intermetallic Pt3Sn2 (Cmcm) by r2SCAN → average Bader volume of Pt 20.6 Å³, average Bader volume of Sn 16.4 Å³
LiThPt (P4/nmm) by r2SCAN → average Bader volume of Li 3.9 Å³, average Bader volume of Th 24.5 Å³, average Bader volume of Pt 37.4 Å³
C4H10DyN3O12 (P-1) by r²SCAN+rVV10 → average Bader volume of Dy 12.9 Å³, average Bader volume of C 6.4 Å³, average Bader volume of O 15.6 Å³, average Bader volume of N 7.3 Å³, average Bader volume of H 3.3 Å³
ZnGe2As3 (Cc) by r2SCAN → average Bader volume of Zn 16.4 Å³, average Bader volume of Ge 20.6 Å³, average Bader volume of As 27.7 Å³